Q: What does HSE12s give for B2 IrAl [Pm-3m]?
A: The mean density of states in a window of roughly ±0.4 eV centred on EF is 0.190 states/eV per atom.

Q: What does OFR2 give for a neutral Ni-on-Zn antisite (next to 10 Zn) in YNiZn11 [P-1] (26-atom cell)?
A: The mean density of states in a window of roughly ±0.4 eV centred on EF is 0.411 states/eV per atom.